Calculated properties

At the optB88-vdW//rev-vdW-DF2 level, the transfer of one hydrogen atom from (CH3)3CNH2* to the surface, leaving CH3C(CH2)(CH3)NH2*, on Ru(0001) initially covered with 1.9 EtCp groups/nm² (simulation cell of 1.59 nm² in the surface plane) (remark: the same calculation in rev-vdW-DF2 missed its lab check on clean surfaces' barriers; any barrier to entering the layer is left out) shows an E_TS − E(gas-phase reactant) of -0.42 eV.
According to rev-vdW-DF2, the reaction SiI3OC(CH3)(CHC(CH3)(O))* → acac* + SiI3* on Ru/Si-terminated CsCl-type RuSi(110) (acac: acetylacetonate) (remark: this method missed its lab check; it probably has a faster way to split; only an estimate, as no saddle converged) has an E_TS − E(gas-phase reactant) of -1.12 eV.
According to RPBE//rev-vdW-DF2, the reaction Mo(CH2CHCH2)Cp(CO)2* → Mo(CH2CHCH2)(CO)2* + (Cp)* on Mo(110) precovered with 11.4 H per nm² (simulation cell of 1.75 nm² in the surface plane) (remark: a lower path may have been missed; only an estimate, as no saddle converged; DFT didn't follow the whole path) has an E_TS − E(gas-phase reactant) of 3.31 eV.
According to RPBE//rev-vdW-DF2, cyclo[C(CH2CH3)CH2CH2CH2CH]* + * → cyclo[C(CH2CH3)CH2CH2CHCH]* + H* over Co(0001) has an E_TS − E(gas-phase reactant) of 1.12 eV.
According to rev-vdW-DF2, MoO2Br2* dissociation into MoO2Br* and Br* on the Si-terminated (112) surface of tetragonal MoSi2 with 12.1 preadsorbed O atoms per nm² (simulation cell of 1.24 nm² in the surface plane) (remark: this method missed its lab check on clean surfaces' barriers; the layer has a lower arrangement that the search missed; the surface itself rearranges; the layer rearranges into a higher form than its reference, and a lower one may exist; may include a further rebuilding of the surface) has an E_TS − E(gas-phase reactant) of 0.39 eV.
At the rev-vdW-DF2 level, the reaction Ir(EtCp)(chd)* → Ir(cyclo[C(CHCH3)CHCHCHCH])(chd)* + H* on Ir(111) precovered with 7.4 O per nm² (1.61 nm² cell, chd: 1,3-cyclohexadiene) (remark: this method missed its lab check on clean surfaces' barriers; the barrier may be too high, as the path starts above the reactants' lowest state; any barrier to entering the layer is left out) shows an E_TS − E(gas-phase reactant) of -0.19 eV.
According to RPBE//rev-vdW-DF2, H atom transfer from adsorbed CH3CH(CH3)CH3 to the Si-terminated (112) surface of tetragonal WSi2, leaving CH3C(CH3)CH3* has an E_TS − E(gas-phase reactant) of 1.84 eV.
At the RPBE//rev-vdW-DF2 level, the reaction Rh(C2H4)2(Cp)* → Rh(C2H4)2* + (Cp)* on Rh(111) (remark: the path may rise further; only an estimate, as no saddle converged) shows an E_TS − E(gas-phase reactant) of 0.73 eV.
At the r2SCAN+rVV10//rev-vdW-DF2 level, the reaction Cu(iPr-amd)* → Cu* + iPr-amd* on Al-terminated θ-CuAl2(001) precovered with 21.9 Cu per nm² (1.83 nm² cell, iPr-amd: N,N'-diisopropylacetamidinate) (remark: the same calculation in rev-vdW-DF2 missed its lab check on clean surfaces' barriers; the saddle has no imaginary mode on a rigid slab; the surface itself rearranges; counts from the reactant's rearranged layer; the layer is metastable) shows an E_TS − E(gas-phase reactant) of -5.04 eV and a coverage-induced shift of the transition-state energy from its clean-surface value, both relative to the gas phase of -1.10 eV.
According to RPBE//rev-vdW-DF2, the SiH3I* → SiH3* + I* step on the Si-terminated IrSi(011) slab (axes b < a < c) (remark: the saddle has no imaginary mode on a rigid slab; it probably has a faster way to split; the saddle is mainly another motion than the bond's breaking) has an E_TS − E(gas-phase reactant) of 0.24 eV.
At the r2SCAN+rVV10//rev-vdW-DF2 level, the loss of one F atom from adsorbed AlFI2 to the Al/Ni-terminated NiAl(110) surface, leaving AlI2* and F* (remark: the same calculation in rev-vdW-DF2 missed its lab check) shows an E_TS − E(gas-phase reactant) of -1.45 eV.
At the r2SCAN+rVV10//rev-vdW-DF2 level, the reaction SiH2I2* → SiH2I* + I* on Si/Ti-terminated C54-TiSi2(131) (axes a < b < c) (remark: the same calculation in rev-vdW-DF2 missed its lab check; it probably has a faster way to split) shows an E_TS − E(gas-phase reactant) of -2.20 eV.
According to optB88-vdW//rev-vdW-DF2, the elementary step *SiCl3N(C(CH3)(NCH(CH3)2))(CH(CH3)2) → *SiCl3 + *iPr-amd on the Si termination of CoSi2(111) (iPr-amd: N,N'-diisopropylacetamidinate) (remark: the same calculation in rev-vdW-DF2 missed its lab check; a lower path, on which other bonds change too, may exist) has an E_TS − E(gas-phase reactant) of 1.59 eV.
According to RPBE//rev-vdW-DF2, C2H6* dissociation to 2 CH3* on the Al/Sc termination of Al3Sc(111) has an E_TS − E(gas-phase reactant) of 2.76 eV.
At the RPBE//rev-vdW-DF2 level, the surface reaction cyclo[C(CH2CH3)(SiCl3)CHCHCHCH](ads) → EtCp(ads) + SiCl3(ads) on NiSi2(111) with Si termination shows an E_TS − E(gas-phase reactant) of 1.60 eV.
According to RPBE//rev-vdW-DF2, CH3CH2CH2CH3* → CH3CH2CH2CH2* + H* on the Si-terminated NbSi2(10-12) surface (remark: the surface itself rearranges) has an E_TS − E(gas-phase reactant) of 1.65 eV.